Simulation summary

rhombohedral Np2AsPo [#166] by GGA-PBE → formation energy per atom -0.5 eV/atom
tetragonal BeF2 [#82] by GGA-PBE → magnetization M 0.0 μB per atom
NiSn [P63/mmc] by r²SCAN → magnetization M 0.0 μB per atom
Mn2O3(OH) [Pm] by r²SCAN+U → bulk modulus K 139 GPa